At the B3LYP-D4/C-PCM with 12 explicit outer waters level, aqueous [Nb(O2)3(H2O)]⁻ (roughly capped octahedral, singlet, ligand bound by 6 O; ligand, in any protonation state: peroxide) shows an average distance between Nb and the ligand's coordinating O of 1.986 Å, an average Nb–OH₂ bond length of 2.157 Å, a number of H-bonds donated to outer-shell waters of 2 and a number of H-bonds accepted from outer-shell waters of 7.
At the r²SCAN level, wurtzite AlN with Lu on 8.33% of the cation sites ((0001) film at 0% biaxial strain, one quasi-random Al44Lu4N48 cell, single domain) (remark: not checked against measurements) shows a second-order elastic constant C11 of 367 GPa, a second-order elastic constant C12 of 139 GPa, a second-order elastic constant C13 of 115 GPa, a second-order elastic constant C33 of 330 GPa and a second-order elastic constant C44 of 113 GPa.
According to rev-vdW-DF2//r2SCAN+rVV10, COS adsorbed on amorphous HfO2 with 6.7 OH per nm² (coverage 0.84 per nm², intact) (remark: not checked against measurements; one small patch, and a learned potential made the glass) has an E_ad (negative values indicate attraction to the surface) of -0.42 eV.
At the PBEsol level, a Ga-for-Al substitution in α-aluminum(III) oxide (charge state q = 0) shows a shortest Ga–O distance around Ga (×3) of 1.90 Å, a Ga–O stretching force constant for the 3 nearest O neighbors of 8.3 eV/Å², an interatomic distance r between Ga and its 4th–6th closest O atoms of 2.06 Å and a k_stretch(Ga–O) for the 4th–6th nearest O of 1.9 eV/Å².